{"formula": "gas-phase silyl group transfer between CuI and Si₂H₆ producing Cu(SiH₃) and SiH₃I", "xc": "PW6B95-D3(BJ)//ωB97X-D3(BJ)", "remark": "not checked against measurements", "enthalpy change of the reaction at 298 K [kJ/mol]": 27.0}
{"formula": "the gas-phase reaction SnH3(OEt) → SnH3(OH) + C2H4", "xc": "CCSD(T)//PBE0-D3(BJ)", "remark": "not checked against measurements", "reaction enthalpy ΔHr at T = 298 K [kJ/mol]": 50.9}
{"formula": "gas-phase reaction Ir(hfac)(CO)2 + H2 → IrH(CO)2 + Hhfac", "case": "hfac: hexafluoroacetylacetonato", "xc": "PBE0-D3(BJ)", "remark": "not checked against measurements", "reaction enthalpy ΔHr at T = 298 K [kJ/mol]": 178.6, "ΔrS(298 K, 1 bar) [J/(mol K)]": 93}
{"formula": "the gas-phase silylation TaCl5 + Si2Cl6 → Ta(SiCl3)Cl4 + SiCl4", "xc": "ωB97M-V//ωB97X-D3(BJ)", "remark": "not checked against measurements", "enthalpy change of the reaction at 298 K [kJ/mol]": 22.5, "Gibbs free energy change for the reaction at 100 °C and 1 bar [kJ/mol]": 23.2, "Gibbs free energy change for the reaction at 200 °C and 1 bar [kJ/mol]": 22.8, "Gibbs free energy change for the reaction at 300 °C and 1 bar [kJ/mol]": 22.2, "Gibbs free energy change for the reaction at 400 °C and 1 bar [kJ/mol]": 21.5}
{"formula": "ligand-exchange pathway from TaCl₅ + SiH(CH₃)₃ to TaHCl₄ + SiCl(CH₃)₃ in the gas phase", "xc": "r²SCAN-D4//ωB97X-D3(BJ)", "remark": "not checked against measurements", "enthalpy change of the reaction at 298 K [kJ/mol]": 11.9}
{"formula": "gas-phase reaction SiClI3 → SiClI2 + I", "xc": "r²SCAN-D4//PBE0-D3(BJ)", "reaction enthalpy ΔrH at T = 298 K [kJ/mol]": 261.5}
{"formula": "the gas-phase protolysis Pt(CH2CHCH2)2 + CH3OH → Pt(CH2CHCH2)(CH3O) + CH3CHCH2", "xc": "PBE0-D3(BJ)//ωB97X-D3(BJ)", "remark": "the same calculation in ωB97M-V missed its lab check on transition metals' reaction enthalpies", "enthalpy change of the reaction at 298 K [kJ/mol]": 72.4}
{"formula": "gas-phase reaction Te(OMe)2 → TeH(OMe) + HCHO", "xc": "r²SCAN-D4//PBE0-D3(BJ)", "remark": "not checked against measurements", "reaction enthalpy ΔHr at T = 298 K [kJ/mol]": 77.3}
{"formula": "the gas-phase ligand exchange AlH(CH3)2 + AlI3 → Al(CH3)2I + AlHI2", "xc": "CCSD(T)//ωB97X-D3(BJ)", "remark": "not checked against measurements", "enthalpy change of the reaction at 298 K [kJ/mol]": -20.5}
{"formula": "gas-phase reaction P(OtBu)3 → P(OH)(OtBu)2 + Me2C=CH2", "xc": "ωB97M-V//PBE0-D3(BJ)", "remark": "not checked against measurements", "reaction enthalpy ΔHr at T = 298 K [kJ/mol]": 59.4, "reaction free energy at 298 K and 1 bar [kJ/mol]": 1, "reaction free energy at 500 K and 1 bar [kJ/mol]": -41, "reaction free energy at 700 K and 1 bar [kJ/mol]": -82}
{"formula": "gas-phase reaction Sb(NHMe)3 → SbH(NHMe)2 + HN=CH2", "xc": "ωB97M-V//PBE0-D3(BJ)", "remark": "not checked against measurements", "reaction enthalpy ΔHr at T = 298 K [kJ/mol]": 117.7, "reaction free energy at 298 K and 1 bar [kJ/mol]": 71, "reaction free energy at 500 K and 1 bar [kJ/mol]": 38, "reaction free energy at 700 K and 1 bar [kJ/mol]": 5}
{"formula": "gas-phase reaction HN(CH3)2 → CH3NHCH2 + H", "xc": "ωB97M(2)//PBE0-D3(BJ)", "remark": "not checked against measurements", "reaction enthalpy ΔrH at T = 298 K [kJ/mol]": 385.6}
{"formula": "gas-phase reaction MoI4 + H2 → MoHI3 + HI", "xc": "PBE0-D3(BJ)", "remark": "not checked against measurements", "reaction enthalpy ΔHr at T = 298 K [kJ/mol]": 122.7, "ΔrS(298 K, 1 bar) [J/(mol K)]": 51}
{"formula": "gas-phase reaction CH3CH2CH2CH3 → CH3CHCHCH3 + H2", "xc": "optB88-vdW//PBE0-D3(BJ)", "remark": "not checked against measurements", "reaction enthalpy ΔrH at T = 298 K [kJ/mol]": 101.3}
{"formula": "the gas-phase reaction AlMeCl2 + H2O → AlCl2(OH) + CH4", "xc": "r²SCAN-D4//PBE0-D3(BJ)", "remark": "not checked against measurements", "reaction enthalpy ΔHr at T = 298 K [kJ/mol]": -126.9}
{"formula": "ligand-exchange pathway from BCl₃ + AlH₃ to BHCl₂ + AlH₂Cl in the gas phase", "xc": "PBE0-D3(BJ)//ωB97X-D3(BJ)", "remark": "not checked against measurements", "enthalpy change of the reaction at 298 K [kJ/mol]": -87.2}
{"formula": "gas-phase reaction Co(acac)2 → Co(acac)(CH3) + CH3C(O)CHCO", "case": "acac: acetylacetonate", "xc": "r²SCAN+rVV10//PBE0-D3(BJ)", "remark": "not checked against measurements", "reaction enthalpy ΔrH at T = 298 K [kJ/mol]": 305.2}
{"formula": "gas-phase reaction CH3C(CH3)C(CH3)CH3 → dmbd + H2", "case": "dmbd: 2,3-dimethylbutadiene", "xc": "PBE0-D3(BJ)", "remark": "not checked against measurements", "reaction enthalpy ΔrH at T = 298 K [kJ/mol]": 128.9, "entropy change of the reaction at 298 K and 1 bar [J/(mol K)]": 103}
{"formula": "the gas-phase reaction AlH2(OMe) → AlH + MeOH", "xc": "ωB97M-V//PBE0-D3(BJ)", "remark": "not checked against measurements", "reaction enthalpy ΔHr at T = 298 K [kJ/mol]": 247.7, "reaction free energy at 298 K and 1 bar [kJ/mol]": 209, "reaction free energy at 500 K and 1 bar [kJ/mol]": 182, "reaction free energy at 700 K and 1 bar [kJ/mol]": 156}
{"formula": "gas-phase reaction TiEt4 + HF → TiEt3F + C2H6", "xc": "ωB97M(2)//PBE0-D3(BJ)", "remark": "not checked against measurements", "reaction enthalpy ΔHr at T = 298 K [kJ/mol]": -239.5}
{"formula": "ligand-exchange pathway from Ti(CH₃)Cl₃ + Si₂H₆ to TiHCl₃ + CH₃SiH₂SiH₃ in the gas phase", "xc": "ωB97M-V//ωB97X-D3(BJ)", "remark": "not checked against measurements", "enthalpy change of the reaction at 298 K [kJ/mol]": 18.5, "Gibbs free energy change for the reaction at 100 °C and 1 bar [kJ/mol]": 13.1, "Gibbs free energy change for the reaction at 200 °C and 1 bar [kJ/mol]": 11.9, "Gibbs free energy change for the reaction at 300 °C and 1 bar [kJ/mol]": 10.8, "Gibbs free energy change for the reaction at 400 °C and 1 bar [kJ/mol]": 9.8}
{"formula": "ligand-exchange pathway from SiH₂Cl₂ + Al(CH₃)₃ to SiHCl₂CH₃ + AlH(CH₃)₂ in the gas phase", "xc": "CCSD(T)//ωB97X-D3(BJ)", "remark": "not checked against measurements", "enthalpy change of the reaction at 298 K [kJ/mol]": -13.9}
{"formula": "the gas-phase reaction SiBr2 → SiBr + Br", "xc": "RPBE//PBE0-D3(BJ)", "reaction enthalpy ΔrH at T = 298 K [kJ/mol]": 339.8}
{"formula": "ligand-exchange pathway from HfF₄ + SiH₂Cl₂ to HfHF₃ + SiHCl₂F in the gas phase", "xc": "CCSD(T)//ωB97X-D3(BJ)", "remark": "not checked against measurements", "enthalpy change of the reaction at 298 K [kJ/mol]": 70.6}